DFT results

| compound | symmetry | system | method | result |
|---|---|---|---|---|
| rhombohedral Al5As3Ga2P4 | R3m | - | DFT (r2SCAN) | theoretical bandgap 1.5 eV |
| orthorhombic BeCl3Rb | Cmc2_1 | uniaxial [001] strain of +1.6% | DFT (r2SCAN) | lowest ω_opt(Γ) (< 0 if imaginary) 43.15 cm-1; average electronic part of the relative permittivity 2.432; static refractive index n(0) averaged over directions 1.560 |